{"formula": "O vacancy with added 2 H near the interface of nitrided SiO2 on the polar faces of 4H-SiC", "case": "0.9 Å into the amorphous SiO2 from interface 1, the Si face, (0001), of 4H-SiC against nitrided SiO2", "xc": "HISS", "remark": "one site in one model; a metastable level in HSE06; the passivant doesn't stay bonded at the defect; the same calculation in HSE06 missed its lab check", "(+4/+3) charge transition level above the VBM of 4H-SiC [eV]": 0.09}